Computed values

| formula | space group | system | functional | remark | result |
|---|---|---|---|---|---|
| Mg12TeS11 | #11 | hydrogen interstitial defect (H(i)) | the study of a defect (r²SCAN, against HSE06's band edges) | - | mid-gap defect formation energy in the most favourable chemical-potential limit 2.38 eV |
| Ni5Cu8Te2 | #38 | - | DFT-r2SCAN | - | E_f -0.02 eV per atom |
| Rh2InAs | #14 | - | DFT-r2SCAN | - | calculated bandgap energy 0.00 eV |
| Ba2PbHfO6 | #148 | - | DFT-r2SCAN | - | E_f -2.79 eV per atom |
| iron(III) molybdate (Fe2Mo3O12) | #2 | - | r²SCAN+U+rVV10 | - | crystal density 3.98 g/cc; energy relative to competing phases 33 meV atom⁻¹ |
| BaCa2Ru2O7 | #136 | (001)-oriented surface | DFT-r2SCAN | on (001), O next to Ca, H to Ca and O | energy barrier for H2O dissociation from the molecularly adsorbed state (r²SCAN) 0.11 eV; r2SCAN transition-state energy for H2O dissociation -1.04 eV |
| FeGa2S4 | I-4 | - | r²SCANh | - | Eg (r2SCANh) 2.10 eV; offset of the lowest direct bandgap above the fundamental bandgap with the r2SCANh hybrid functional 0.06 eV |
| NaBiNi2Te2 | P63/mmc | - | DFT-r2SCAN | - | G 27 GPa; modulus of elasticity 68 GPa |